DFT results

At the r²SCAN, for the best-conducting or the mean polarisation level, IrO4Sr2 (space group I41/acd) shows a lowest plasmon energy (best-conducting or mean polarization) of 1.22 eV.
According to r²SCAN+rVV10, for the best-conducting or the mean polarisation, Al5C9Zr6 (space group P63/mmc) has a lowest plasmon energy (best-conducting or mean polarization) of 1.16 eV.
According to r²SCAN, for the best-conducting or the mean polarisation, Nd3SrTe4 (space group Pm-3m) has a lowest plasmon energy (best-conducting or mean polarization) of 1.94 eV.
At the r²SCAN, for the best-conducting or the mean polarisation level, Na3Mo4O12 (space group Im-3) shows a lowest plasmon energy (best-conducting or mean polarization) of 2.01 eV.
According to r²SCAN, for the best-conducting or the mean polarisation, CdGaHg2Mg4 (space group I4/mcm) has a lowest plasmon energy (best-conducting or mean polarization) of 10.42 eV.
According to r²SCAN, for the best-conducting or the mean polarisation, In3Li3Pt2 (space group P-4m2) (wavelength: 633, thickness: 10) (remark: above a zero of ε1 at 2.54 eV that is too damped to count) has a lowest plasmon energy (best-conducting or mean polarization) of 12.71 eV.
According to r²SCAN, for the best-conducting or the mean polarisation, Y3GeS2 (space group P3112) (remark: above a zero of ε1 at 1.22 eV that is too damped to count) has a lowest plasmon energy (best-conducting or mean polarization) of 16.97 eV.
At the r²SCAN, for the best-conducting or the mean polarisation level, LiAl4 (space group Cmmm) shows a lowest plasmon energy (best-conducting or mean polarization) of 15.01 eV.
According to r²SCAN+rVV10, for the best-conducting or the mean polarisation, La8Mg2P3S6 (space group R-3m) has a lowest plasmon energy (best-conducting or mean polarization) of 1.93 eV.
According to r²SCAN, for the best-conducting or the mean polarisation, Ca13Ir2Zr2 (space group I4/mmm) (wavelength: 633, thickness: 10) (remark: above a zero of ε1 at 0.55 eV that is too damped to count) has a lowest plasmon energy (best-conducting or mean polarization) of 9.95 eV.
At the r²SCAN, for the best-conducting or the mean polarisation level, LaCI (space group C2/m) shows a lowest plasmon energy (best-conducting or mean polarization) of 2.05 eV.
At the PBEsol, for the best-conducting or the mean polarisation level, Sc17Ti18N36 (space group I-4m2) (wavelength: 633, thickness: 10) shows a lowest plasmon energy (best-conducting or mean polarization) of 1.66 eV.
At the r²SCAN+D4, for the best-conducting or the mean polarisation level, NiAs-type TiSe (space group P63/mmc) (remark: above a zero of ε1 at 0.51 eV that is too damped to count) shows a lowest plasmon energy (best-conducting or mean polarization) of 20.19 eV.
According to r²SCAN, for the best-conducting or the mean polarisation, damiaoite (In2Pt) (remark: above a zero of ε1 at 2.61 eV that is too damped to count) has a lowest plasmon energy (best-conducting or mean polarization) of 12.91 eV.
According to r²SCAN, for the best-conducting or the mean polarisation, H3NiSr (space group P63/mmc) has a lowest plasmon energy (best-conducting or mean polarization) of 1.62 eV.
According to r²SCAN, for the best-conducting or the mean polarisation, Mn4SbTe4 (space group I-4) (wavelength: 633, thickness: 10) (remark: above a zero of ε1 at 0.15 eV that is too damped to count) has a lowest plasmon energy (best-conducting or mean polarization) of 14.70 eV.
According to r²SCAN, for the best-conducting or the mean polarisation, Cl2Sr2Te5 (space group Cmcm) has a lowest plasmon energy (best-conducting or mean polarization) of 4.06 eV.
According to r²SCAN, for the best-conducting or the mean polarisation, Ca3KNb4O12 (space group Im-3) has a lowest plasmon energy (best-conducting or mean polarization) of 1.98 eV.
At the r²SCAN, for the best-conducting or the mean polarisation level, Al20N19Sc (space group P3m1) shows a lowest plasmon energy (best-conducting or mean polarization) of 1.75 eV.
At the r²SCAN, for the best-conducting or the mean polarisation level, KNbO6SrW (space group Pmmm) shows a lowest plasmon energy (best-conducting or mean polarization) of 2.41 eV.
According to r²SCAN, for the best-conducting or the mean polarisation, Li3MgGe5 (space group Amm2) (remark: above a zero of ε1 at 4.49 eV that is too damped to count) has a lowest plasmon energy (best-conducting or mean polarization) of 15.78 eV.
At the r²SCAN, for the best-conducting or the mean polarisation level, NiRh3Si8 (space group Pm-3m) (remark: above a zero of ε1 at 0.57 eV that is too damped to count) shows a lowest plasmon energy (best-conducting or mean polarization) of 20.56 eV.
At the PBEsol, for the best-conducting or the mean polarisation level, CaN4 (space group Pnma) (wavelength: 532, thickness: 10) shows a lowest plasmon energy (best-conducting or mean polarization) of 3.40 eV.
According to r²SCAN, for the best-conducting or the mean polarisation, Ga4LiPt2 (space group R-3m) (remark: above a zero of ε1 at 2.63 eV that is too damped to count) has a lowest plasmon energy (best-conducting or mean polarization) of 14.51 eV.